{"formula": "L12 MnPt3", "sg": "Pm-3m", "case": "(111) surface", "xc": "r2SCAN", "remark": "on (111), nearest to Pt", "E_TS(H₂S dissociation, r²SCAN) [eV]": -0.65, "r2SCAN final-state (FS) energy of H₂S split into neighbouring adsorbates [eV]": -1.29}